Calculations on the reaction IrCp(CO)2(g) + 5 HCOOH(g) → Ir(s) + 12 CO(g) + 15/2 H2(g) with CCSD(T) with measured sublimation enthalpies yield a reaction enthalpy at 298 K of 7.46 eV.

Calculations on the reaction Ru(cymene)(tmm)(g) + 28 N2O(g) → Ru(s) + 14 CO2(g) + 10 H2(g) + 28 N2(g) (cymene: p-cymene, tmm: trimethylenemethane) with ωB97M-V with measured sublimation enthalpies (remark: this method missed its lab check) yield a reaction enthalpy at 298 K of -83.68 eV.

With CCSD(T) with measured sublimation enthalpies and rev-vdW-DF2's formation energy of the solid, we obtain for the reaction 3 Rh(CH2CHCH2)3(g) + 4 SiH3CH3(g) → Rh3Si4(s) + 31/3 CH3CHCH2(g) + 7/2 H2(g) a reaction enthalpy at 298 K of -9.24 eV.

Calculations on the reaction NiCp(NO)(g) + 2/3 Si3H8(g) → NiSi2(s) + 2 C2H2(g) + CO(g) + 5/3 H2(g) + NH3(g) with ωB97M(2) with measured sublimation enthalpies and rev-vdW-DF2's formation energy of the solid (remark: the same calculation in ωB97M-V missed its lab check) yield a reaction enthalpy at 298 K of 0.50 eV.

Calculations on the reaction Rh(hfac)(CO)2(g) + 9/2 HCHO(g) → Rh(s) + 3/2 C2H2(g) + 17/2 CO(g) + 1/2 H2(g) + 6 HF(g) (hfac: hexafluoroacetylacetonate) with ωB97M-V with measured sublimation enthalpies (remark: this method missed its lab check) yield a reaction enthalpy at 298 K of 1.63 eV.

With CCSD(T) with measured sublimation enthalpies, we obtain for the reaction 2 MoO2Cl2(g) + 8 HCOOH(g) → Mo(s) + MoCl4(g) + 8 CO2(g) + 4 H2(g) + 4 H2O(g) a reaction enthalpy at 298 K of -1.82 eV.

Calculations on the 1:2:7 reaction of gaseous MoO₂Cl₂, SiCl₄ and H₂ yielding one formula unit of solid MoSi₂ plus 10 HCl(g) and 2 H₂O(g) with ωB97M(2) with measured sublimation enthalpies and rev-vdW-DF2's formation energy of the solid (remark: the same calculation in ωB97M-V missed its lab check) yield a reaction enthalpy at 298 K of 4.27 eV.

With CCSD(T) with measured sublimation enthalpies and rev-vdW-DF2's formation energy of the solid, we obtain for the reaction Rh(Me-amd)(CO)2(g) + [Al(CH3)2Cl]2(g) + 2 H2(g) → RhAl(s) + Al(Me-amd)Cl2(g) + 2 CO(g) + 4 CH4(g) (Me-amd: N,N'-dimethylacetamidinate) a reaction enthalpy at 298 K of -4.35 eV.

With CCSD(T) with measured sublimation enthalpies and rev-vdW-DF2's formation energy of the solid, we obtain for the reaction Ti(N(CH3)2)2Cl2(g) + 3 SiH3N(CH3)2(g) → TiSi2(s) + 5 CH3NCH2(g) + SiCl2(g) + 7 H2(g) a reaction enthalpy at 298 K of 7.45 eV.

With ωB97M(2) with measured sublimation enthalpies and rev-vdW-DF2's formation energy of the solid, we obtain for the reaction 3 MoF6(g) + 7 SiH3CH3(g) → Mo3Si(s) + 6 SiF3CH3(g) + 10 H2(g) + CH4(g) (remark: the same calculation in ωB97M-V missed its lab check) a reaction enthalpy at 298 K of -27.73 eV.

With ωB97M-V with measured sublimation enthalpies and rev-vdW-DF2's formation energy of the solid, we obtain for the reaction Ni(iPr-dad)2(g) + SiH3N(CH3)2(g) → NiSi(s) + CH3NCH2(g) + 10/3 CH3CCH(g) + 2 CH3CN(g) + 2 HCN(g) + 22/3 H2(g) (iPr-dad: 1,4-diisopropyl-1,4-diazabutadiene) (remark: this method missed its lab check) a reaction enthalpy at 298 K of 11.14 eV.

Calculations on the reaction TaI5(g) + 13/4 SiH3CH3(g) → TaSi2(s) + 5/4 SiI4(g) + 13/4 H2(g) + 13/4 CH4(g) with ωB97M(2) with measured sublimation enthalpies and rev-vdW-DF2's formation energy of the solid (remark: the same calculation in ωB97M-V missed its lab check) yield a reaction enthalpy at 298 K of -2.32 eV.

Calculations on the reaction Cu(P(CH3)3)(acac)(g) + 3 AlH3(N(CH3)3)(g) → CuAl2(s) + AlH2(acac)(g) + 3 N(CH3)3(g) + P(CH3)3(g) + 7/2 H2(g) (acac: acetylacetonate) with ωB97M(2) with measured sublimation enthalpies and rev-vdW-DF2's formation energy of the solid (remark: the same calculation in ωB97M-V missed its lab check) yield a reaction enthalpy at 298 K of -1.16 eV.

Calculations on the reaction 3 Ir(EtCp)(cod)(g) + 5 SiH2Cl2(g) → Ir3Si5(s) + 3 cyclo[C(CHCH3)CHCHCHCH](g) + 3 CHCCCH(g) + 6 C2H2(g) + 21/2 H2(g) + 10 HCl(g) (cod: 1,5-cyclooctadiene) with ωB97M-V with measured sublimation enthalpies and rev-vdW-DF2's formation energy of the solid (remark: this method missed its lab check) yield a reaction enthalpy at 298 K of 33.29 eV.

With ωB97M(2) with measured sublimation enthalpies and rev-vdW-DF2's formation energy of the solid, we obtain for the reaction Co(CH2CHCH2)(CO)3(g) + 4 SiH3Cl(g) → CoSi2(s) + CH3CHCH2(g) + 2 SiCl2(g) + 3 CO(g) + 11/2 H2(g) (remark: the same calculation in ωB97M-V missed its lab check) a reaction enthalpy at 298 K of 4.46 eV.

With ωB97M-V with measured sublimation enthalpies and rev-vdW-DF2's formation energy of the solid, we obtain for the reaction [NiCl2]2(g) + 7/5 Si2H6(g) → Ni2Si(s) + 2/5 SiHCl3(g) + 7/5 SiCl2(g) + 4 H2(g) (remark: this method missed its lab check) a reaction enthalpy at 298 K of -4.37 eV.

Calculations on the reaction Al(CH3CH(CH2)CH3)3(g) + RuO4(g) → RuAl(s) + 3/2 CH3CH(CH3)CH3(g) + 3/2 CH3C(CH2)CH3(g) + 2 O2(g) with ωB97M-V with measured sublimation enthalpies and rev-vdW-DF2's formation energy of the solid (remark: this method missed its lab check) yield a reaction enthalpy at 298 K of -0.90 eV.